Calculated properties

Cd3HgSe3Te (space group P3m1), on the lattice of HgZn3Se3Te
functional: PBEsol
remark: without LO-TO splitting
top zone-centre optical mode: 238 cm-1

In2MgSe3S (space group P1)
functional: LDA
m_h* (harmonic average over directions): 0.308 m_e
energy relative to the composition-weighted average of MgIn2Se4 and MgIn2S4 in their I-4 forms: 1.998 meV/atom

SiSn (space group Imm2)
functional: PET-OMat-S (machine-learned potential)
atomic volume: 29.4 A^3/atom

NiPd2Ta (space group P4/mmm), -1.2% biaxial strain in the (001) plane
functional: WC
net magnetic moment μ: 0.00 μB/atom